Computed values

According to PBEsol, a phosphorus dopant on an oxygen site (PO) in rhombohedral Y3O (yttrium oxide) [R-3c] (1 in 8) has a substitution energy E_sub of 3.49 eV.
According to r2SCAN+SOC, the (0 1 0) surface plane of monoclinic Ba2GaSnAs (barium gallium tin arsenide) [P2_1/m] (9.2 Å film) (remark: doubtful: it includes the strain energy of another functional's geometry) has a surface energy σ of 0.70 J/m2.
At the HSEsol level, tetragonal Ba4LaO5 (barium lanthanum oxide) [I4] shows a mean density of states in a window of roughly ±0.2 eV centred on EF of 0.186 states/eV per atom.
At the OFR2 level, cubic BaYB12 (barium yttrium boride) [Fm-3m] shows a mean density of states in a window of roughly ±0.4 eV centred on EF of 0.073 states/eV per atom.
According to PBEsol, a neutral missing iridium atom (VIr) in cubic IrPd7 intermetallic [Fm-3m] (32-atom cell, Ir-rich) has a formation energy of 1.26 eV.
According to r2SCAN, monoclinic Si8GeCSn6 [Cm] has a D_calc of 4.425 g cm⁻³, a mean nearest-neighbour distance of 2.386 Å, an a-axis length of 27.80 Å, a cell length b of 4.051 Å, a length of lattice vector c of 7.037 Å and a lattice angle β of the conventional cell of 104.6 degrees.
At the SevenNet-0 (machine-learned potential) level, tetragonal NbPd12Al3 intermetallic [P4/mmm] shows a ΔHf of -0.59 eV atom⁻¹.
At the r2SCAN level, a neutral Si vacancy in a sheet of Hf2SiAsTe2 (54-atom cell, from the pure elements) shows a formation energy of 0.77 eV.
At the vdW-DF2 level, the (0 0 1) surface plane of orthorhombic CuPtBiS3 (copper platinum bismuth sulfide) [P2_12_12_1] (6.2 Å film) shows an EA of 4.59 eV.
At the SCAN+rVV10 level, a tin dopant on a tellurium site (SnTe) in 1T-PtTe2 (1 in 18) (remark: doubtful: it includes the strain energy of another functional's geometry) shows a substitution energy E_sub of -0.22 eV.
According to SevenNet-0 (machine-learned potential), hexagonal BaPdO3 (barium palladium oxide) [P6_3mc] has a bulk elastic modulus of 51 GPa.
According to PBEsol, a neutral missing manganese atom (VMn) (site 2 of 2) in tetragonal Na2MnSiSe4 [P-4] (32-atom cell) has a net μ_spin per cell of 5 μB and a largest atomic spin magnetic moment of 4.217 μB.
At the HSE06 level, a gallium dopant on a niobium site (GaNb) in trigonal Nb2C (niobium carbide) [P-3m1] (1 in 18) shows a mean density of states in a window of roughly ±0.4 eV centred on EF of 0.274 states/eV per atom.
At the r2SCAN level, a neutral tellurium interstitial (Te_i) in tetragonal ScTe (scandium telluride) [P4/nmm] (32-atom cell, Sc-rich) shows a formation energy of 4.66 eV.
According to vdW-DF-cx, a neutral missing zinc atom (VZn) (site 4 of 5) in monoclinic HgZn5Se3Te3 [Cm] (36-atom cell) has a calculated largest gap near EF of 0.761 eV and a calculated E_LUMO − E_HOMO of 0.000 eV.
According to HSE06, Ti substituting for Y in double perovskite Ba2YSbO6 [Fm-3m] (1 in 4) has a substitution energy E_sub of 2.13 eV.
At the PET-OMat-S (machine-learned potential) level, tetragonal HfTiIrAl8 intermetallic [I4/mmm] shows a ΔHf of -0.49 eV atom⁻¹.
At the HSE06 level, a (0 1 0)-oriented monoclinic Cs2Cd2OSe2 surface [C2/m] (8.7 Å film) shows a mean nearest-neighbour distance of 2.472 Å, a film thickness measured between the outermost atomic centers of 6.807 Å and a minimum interatomic distance of 2.039 Å.
At the r2SCAN+rVV10 level, rhombohedral Cu17In2 intermetallic [R-3m] shows a mean density of states in a window of roughly ±0.4 eV centred on EF of 0.333 states/eV per atom.
According to r2SCAN+D3(BJ)-ATM, a (11-20)-oriented hexagonal Ti4SnC2P surface [P-6m2] (6.3 Å film) has a work function φ of 3.74 eV.
At the PBEsol level, Ga2Al9InP6Sb6 [P1] (close pair) (remark: doubtful: the reference from which the result counts may be unsound) shows a binding energy Eb of the defect pair (negative for attraction) of 0.018 eV.
According to HSE06, the (11-20) surface of SrZnOTe [P63mc] (10.4 Å film) has an ionisation energy of 5.15 eV.
According to PBEsol+SOC, orthorhombic Fe3Ni2 intermetallic [Pmna] has a net spin moment of 1.77 μB/atom. In the lab, Fe0.6Ni0.4 (alloy, Fm-3m) shows a saturation moment per atom of 1.82 μB.
According to PBEsol, an aluminum dopant on an iron site (AlFe) (site 5 of 8) in trigonal Fe8CoNi intermetallic [P3m1] (4.17% Al) (remark: doubtful) has an a-axis length of 2.443 Å, a length of lattice vector c of 19.56 Å, an average distance from the dopant site to its 12 nearest neighbors of 2.459 Å and a relative change in volume per atom of 1.575 %.
According to HSE06, the (11-20) surface plane of trigonal Na2LiCoH6 (sodium lithium cobalt hydride) [P-3m1] (10.0 Å film) has an EA of 2.20 eV.
At the r2SCAN level, a neutral tin interstitial (Sn_i) in orthorhombic Rb4Zn2PbSn intermetallic [Amm2] (32-atom cell, from the pure elements) (remark: doubtful: this method may have relaxed the cell to another structure than the given one) shows a formation energy of 0.87 eV.
At the HSE06 level, monoclinic B5As3Sb2 [C2] shows a calculated energy gap of 1.62 eV.
At the PBEsol level, the (10-10) surface of CrRu2 [P63/mmc] (7.1 Å film) shows a mean nearest-neighbour distance of 2.384 Å, a film thickness measured between the outermost atomic centers of 5.765 Å and a minimum interatomic distance of 2.245 Å.
According to PBEsol, a film, in (100) orientation, of SrMgAg intermetallic (about 9 Å thick (on the ordered crystal's own axes)) has a work function φ of 3.04 eV.
According to HSE06, a neutral missing oxygen atom (VO) (next to 1 Mo and 1 Ti) in trigonal Ba3Ti2MoO9 (barium titanium molybdenum oxide) [P-3m1] (30-atom cell, from the pure elements) (remark: doubtful: it includes the strain energy of another functional's geometry) has a formation energy of 5.54 eV.
At the WC+SOC level, the (1 0 0) surface plane of tetragonal PdPtGe (palladium platinum germanide) [P4/nmm] (9.6 Å film) (remark: doubtful) shows a mean density of states in a window of roughly ±0.2 eV centred on EF of 0.408 states/eV per atom.
According to r2SCAN0, a neutral missing cadmium atom (VCd) (site 3 of 5) in monoclinic PbCd5S3Se3 [Cm] (36-atom cell) (remark: doubtful) has a calculated largest gap near EF of 1.435 eV and a calculated E_LUMO − E_HOMO of 1.435 eV.